Ga$_{4}$Al$_{2}$N$_{3}$As$_{3}$ (P3m1), -1% biaxial strain parallel to (0001) by PET-MAD-S 1.6 (machine-learned potential) -> energy relative to the unstrained cell 1.795 meV/atom, mean in-plane stress, positive in tension -1.784 GPa
HfTi3Si4 (P21/m), +1.5% biaxial strain in the (001) plane by PBE -> longest distance from Si to its first shell of neighbours 2.865 Å, strain normal to the (001) plane -0.803 %
Ca$_{2}$MnNbO$_{6}$ (P4/mmm) by PBE -> density of states within about 0.2 eV of the Fermi level 0.161 states/eV per atom, largest spin moment on one atom 3.297 μB
Ti4InAlO2 (P-6m2), +1.6% biaxial strain in the (10-10) plane by LDA -> calculated band gap 0.00 eV